Simulation summary

| compound | symmetry | functional | result |
|---|---|---|---|
| CaGeIn2 | P4/mmm | r²SCAN | interband ε2 (3 eV) 8.3; interband ε2 (5 eV) 3.9 |
| MgHf2Pt9 | P4/mmm | r²SCAN | interband ε2 (0.5 eV) 26; interband ε2 (0.75 eV) 21; interband ε2 (1 eV) 20; interband ε2 (1.25 eV) 22; interband ε2 (1.5 eV) 22; interband ε2 (2 eV) 35 |
| GaMg3Rh | Pmmn | r²SCAN | interband ε2 (3 eV) 12; interband ε2 (5 eV) 4.7 |
| Co2NiPt | I-4m2 | r²SCAN | interband ε2 (3 eV) 15; interband ε2 (5 eV) 6.3 |
| Cu5Pd6Ti | Cmmm | r²SCAN | interband ε2 (3 eV) 12; interband ε2 (5 eV) 5.8 |
| Al3Mg2Pt4 | Cmce | r²SCAN | interband ε2 (3 eV) 10; interband ε2 (5 eV) 5.8 |
| Ba2NiSi3 | P-62m | r²SCAN | interband ε2 (0.5 eV) 21; interband ε2 (0.75 eV) 20; interband ε2 (1 eV) 12; interband ε2 (1.25 eV) 16; interband ε2 (1.5 eV) 12; interband ε2 (2 eV) 7.9 |
| MgPd6Bi | P4/mmm | r²SCAN | interband ε2 (3 eV) 12; interband ε2 (5 eV) 5.6 |
| Au4Ga3Sn | Pmm2 | r²SCAN | interband ε2 (3 eV) 8.4; interband ε2 (5 eV) 4.4 |
| Ba2Ga3Bi2 | C2/m | r²SCAN+rVV10 | interband ε2 (0.5 eV) 12; interband ε2 (0.75 eV) 8.6; interband ε2 (1 eV) 13; interband ε2 (1.25 eV) 23; interband ε2 (1.5 eV) 21; interband ε2 (2 eV) 17 |
| Ca3Cu2In3 | C2/m | r²SCAN | interband ε2 (0.5 eV) 64; interband ε2 (0.75 eV) 40; interband ε2 (1 eV) 29; interband ε2 (1.25 eV) 23; interband ε2 (1.5 eV) 18; interband ε2 (2 eV) 12 |
| EuLa2Si2 | P4/mbm | r²SCAN | interband ε2 (0.5 eV) 30; interband ε2 (0.75 eV) 23; interband ε2 (1 eV) 24; interband ε2 (1.25 eV) 21; interband ε2 (1.5 eV) 20; interband ε2 (2 eV) 18 |
| IrPtRh2 | R-3m | r²SCAN | interband ε2 (3 eV) 15; interband ε2 (5 eV) 4.4 |
| InNi3Sc3 | Cmcm | r²SCAN | interband ε2 (0.5 eV) 80; interband ε2 (0.75 eV) 53; interband ε2 (1 eV) 37; interband ε2 (1.25 eV) 28; interband ε2 (1.5 eV) 22; interband ε2 (2 eV) 19 |
| GePt4Si3Sr2 | P-4m2 | r²SCAN | interband ε2 (0.5 eV) 41; interband ε2 (0.75 eV) 49; interband ε2 (1 eV) 50; interband ε2 (1.25 eV) 24; interband ε2 (1.5 eV) 24; interband ε2 (2 eV) 12 |
| Al3Rh4Zr | R-3m | r²SCAN | interband ε2 (3 eV) 12; interband ε2 (5 eV) 10 |
| AuY2Zn16 | R3m | r²SCAN | interband ε2 (3 eV) 21; interband ε2 (5 eV) 5.9 |
| La2PdPtSi4 | Amm2 | r²SCAN | interband ε2 (3 eV) 11; interband ε2 (5 eV) 7.8 |
| CNiPdY2 | P4/mmm | r²SCAN | interband ε2 (0.5 eV) 35; interband ε2 (0.75 eV) 19; interband ε2 (1 eV) 18; interband ε2 (1.25 eV) 18; interband ε2 (1.5 eV) 18; interband ε2 (2 eV) 16 |
| BFeSr | P4/nmm | r²SCAN+rVV10 | interband ε2 (0.5 eV) 13; interband ε2 (0.75 eV) 29; interband ε2 (1 eV) 17; interband ε2 (1.25 eV) 13; interband ε2 (1.5 eV) 12; interband ε2 (2 eV) 8.7 |
| SrPd4Ga8 | I4/mmm | r²SCAN | interband ε2 (3 eV) 11; interband ε2 (5 eV) 8.2 |
| AlMnPt6 | P4/mmm | r²SCAN | interband ε2 (0.5 eV) 37; interband ε2 (0.75 eV) 43; interband ε2 (1 eV) 35; interband ε2 (1.25 eV) 29; interband ε2 (1.5 eV) 25; interband ε2 (2 eV) 26 |
| AgPbPr | P6_3mc | r²SCAN | interband ε2 (3 eV) 17; interband ε2 (5 eV) 6.3 |
| Al2MgSc | P4/mmm | r²SCAN | interband ε2 (3 eV) 14; interband ε2 (5 eV) 10 |
| Al4Ru5Sc | P4/mmm | r²SCAN | interband ε2 (3 eV) 12; interband ε2 (5 eV) 8.4 |
| GaIrRuV | F-43m | r²SCAN | interband ε2 (0.5 eV) 23; interband ε2 (0.75 eV) 19; interband ε2 (1 eV) 15; interband ε2 (1.25 eV) 15; interband ε2 (1.5 eV) 23; interband ε2 (2 eV) 32 |
| Fe6Ge2N | P4/mmm | r²SCAN | interband ε2 (3 eV) 14; interband ε2 (5 eV) 8.8 |
| Hf2ZnAl3 | R-3m | r²SCAN | interband ε2 (3 eV) 20; interband ε2 (5 eV) 12 |
| GaTi2Zn2 | Cmmm | r²SCAN | interband ε2 (0.5 eV) 47; interband ε2 (0.75 eV) 51; interband ε2 (1 eV) 47; interband ε2 (1.25 eV) 34; interband ε2 (1.5 eV) 26; interband ε2 (2 eV) 16 |
| AsBi2SeY4 | P2/m | r²SCAN+rVV10 | interband ε2 (0.5 eV) 1.6; interband ε2 (0.75 eV) 0.99; interband ε2 (1 eV) 4.0; interband ε2 (1.25 eV) 5.8; interband ε2 (1.5 eV) 7.4; interband ε2 (2 eV) 8.5 |
| Ge2Pt5 | C2/c | r²SCAN | interband ε2 (3 eV) 15; interband ε2 (5 eV) 8.9 |
| HfNbOSc2 | P4/mmm | r²SCAN | interband ε2 (0.5 eV) 83; interband ε2 (0.75 eV) 43; interband ε2 (1 eV) 26; interband ε2 (1.25 eV) 20; interband ε2 (1.5 eV) 24; interband ε2 (2 eV) 21 |